Calculated properties

Within rev-vdW-DF2, ordered WS0.25Te1.75 in Cm, No. 8 is found to have a calculated largest gap near E_F of 0.621 eV and a calculated electronic gap between occupied and empty levels of 0.621 eV.
Within LDA, ordered K0.5Na0.5C in Pnma, No. 62 is found to have a m_h* (harmonic average over directions) of 1.862 m₀.
Within r2SCAN, a (1 0 0) slab of TaFeSi in Pnma, No. 62 (d_slab = 6.1 Å) is found to have a WF of 4.9 eV.
Within r2SCAN, PdAuAg in C2 is found to have an average volume per atom of 16 Å3/atom.